Simulation summary

Crystal & Case & Method & Remark & Result \\
\hline
SiH$_{2}$I$_{2}$ on Si-terminated tetragonal WSi$_{2}$(112) with 14.5 preadsorbed Si atoms/nm² & 1.24 nm² surface supercell & r2SCAN+rVV10//rev-vdW-DF2 & the same calculation in rev-vdW-DF2 missed its lab check on clean surfaces; the surface itself rearranges; the layer rearranges into a lower form than its reference; an adsorbed state may be short-lived; the search may have missed a lower arrangement of the layer & energy of adsorption (negative = exothermic) -0.85 eV; change in adsorption energy relative to the clean surface (positive = weaker binding) -0.19 eV \\
CF$_{2}$ adsorbate on a clean TiO$_{2}$(001) substrate (anatase phase) & coverage 0.78 × 10¹⁴ cm⁻², molecular state & r2SCAN+rVV10 & not checked against measurements; the real surface's reconstruction is left out; the surface is metastable, as it has a lower form; at best metastable, as a reacted form is lower in r2SCAN+rVV10; a bond of the surface opens & adsorption energy, defined as E(adsorbate/surface) − E(surface) − E(free adsorbate) -2.94 eV \\
CH$_{3}$ adsorbed on ethylbenzene-precovered Ru(10$\bar{1}$5) (1.8 PhEt/nm²) & 1.69 nm² cell, PhEt: ethylbenzene & optB88-vdW//rev-vdW-DF2 & the same calculation in rev-vdW-DF2 missed its lab check on clean surfaces & energy of adsorption (negative = exothermic) -2.32 eV \\
adsorbed I atom on the mixed Al–Ir termination of IrAl(110) in the presence of preadsorbed Cl (7.8 atoms nm⁻²) & 1.02 nm² surface supercell & rev-vdW-DF2 & this method missed its lab check on clean surfaces; the layer rearranges into a higher form than its reference, and a lower one may exist & energy of adsorption (negative = exothermic) -1.37 eV; change in adsorption energy relative to the clean surface (positive = weaker binding) 1.56 eV \\
acetylacetone (enol) adsorbed on graphite(0001) & coverage 0.77 × 10¹⁴ cm⁻², molecular state & RPBE-D3//r2SCAN+rVV10 & - & adsorption energy, defined as E(adsorbate/surface) − E(surface) − E(free adsorbate) -0.54 eV \\
OH adsorbed on AlN(10-10), with one NH2 on each top Al and one H on each top N & coverage 1.08 per nm², intact & HSE06-D3//r2SCAN+rVV10 & not checked against measurements & adsorption energy, defined as E(adsorbate/surface) − E(surface) − E(free adsorbate) -0.75 eV \\
MoCl5 adsorbed on α-cristobalite SiO2(101) with 4.9 F per nm² & coverage 0.61 per nm², intact & RPBE-D3//r2SCAN+rVV10 & not checked against measurements & adsorption energy, defined as E(adsorbate/surface) − E(surface) − E(free adsorbate) -0.39 eV \\
NH$_{3}$ adsorbed on the mixed aluminum/cobalt-terminated (110) face of CoAl already covered with 3.3 iodine atoms per square nanometer & 0.91 nm² surface supercell & optB88-vdW//rev-vdW-DF2 & the same calculation in rev-vdW-DF2 missed its lab check on clean surfaces & energy of adsorption (negative = exothermic) -1.05 eV; change in adsorption energy relative to the clean surface (positive = weaker binding) -0.14 eV \\
1,3-cyclohexadiene adsorbed on Pt(111) & chd: 1,3-cyclohexadiene & rev-vdW-DF2 & this method missed its lab check & energy of adsorption (negative = exothermic) -2.43 eV; formation energy ΔE$_{f}$ with respect to gaseous CH$_{4}$ and H$_{2}$ 4.12 eV \\
CO2 adsorbed on Al/Cu-terminated η2-CuAl(001) (axes b < c < a) & - & optB88-vdW//rev-vdW-DF2 & the same calculation in rev-vdW-DF2 missed its lab check & energy of adsorption (negative = exothermic) -1.72 eV; formation energy relative to H$_{2}$O(g), CH$_{4}$(g) and H$_{2}$(g) 0.16 eV \\
AlBr$_{2}$(N(CH$_{3}$)$_{2}$) adsorbed on Al-terminated D0₂₃-ZrAl$_{3}$(110) & - & r2SCAN+rVV10//rev-vdW-DF2 & the same calculation in rev-vdW-DF2 missed its lab check & energy of adsorption (negative = exothermic) -2.90 eV; formation energy relative to Al(s), HBr(g), CH$_{4}$(g), NH$_{3}$(g) and H$_{2}$(g) -3.28 eV \\
TiF$_{3}$ on Si/Ti-terminated Ti$_{5}$Si$_{3}$(0001) & - & optB88-vdW//rev-vdW-DF2 & the same calculation in rev-vdW-DF2 missed its lab check; the program warned about an electronic state & energy of adsorption (negative = exothermic) -3.55 eV; formation energy relative to Ti(s), HF(g) and H$_{2}$(g) -7.01 eV \\
AlCl3 adsorbed on F-precovered (15.0 nm⁻²) Al-terminated Al3Ti(110) & cell cross-section 1.4 nm^2 & RPBE//rev-vdW-DF2 & the same calculation in rev-vdW-DF2 missed its lab check on clean surfaces; the surface itself rearranges; the layer rearranges into a lower form than its reference; an adsorbed state may be short-lived; may include a further rebuilding of the surface & energy of adsorption (negative = exothermic) -0.40 eV \\
(CH$_{3}$)$_{3}$CNH$_{2}$(ads) on Mo(110) with an initial EtCp coverage of 2.3 per nm² & 1.75 nm² surface supercell & r2SCAN+rVV10//rev-vdW-DF2 & the same calculation in rev-vdW-DF2 missed its lab check on clean surfaces & energy of adsorption (negative = exothermic) -0.84 eV \\
Si2Cl6 adsorbed on Si-terminated PtSi(011) (axes b < a < c) precovered with 3.8 PF3 per nm² & 1.58 nm² cell & rev-vdW-DF2 & this method missed its lab check on clean surfaces; the layer has a lower arrangement that the search missed & energy of adsorption (negative = exothermic) -0.46 eV; change in adsorption energy relative to the clean surface (positive = weaker binding) 0.04 eV \\
MoBr4 adsorbed on Si-terminated tetragonal MoSi2(112) precovered with 19.4 Mo per nm² & 1.24 nm² cell & optB88-vdW//rev-vdW-DF2 & the same calculation in rev-vdW-DF2 missed its lab check on clean surfaces; a bond is so stretched that an adsorbate may be little more than its pieces; an adsorbed state may be short-lived; it may split as it lands & energy of adsorption (negative = exothermic) -7.88 eV \\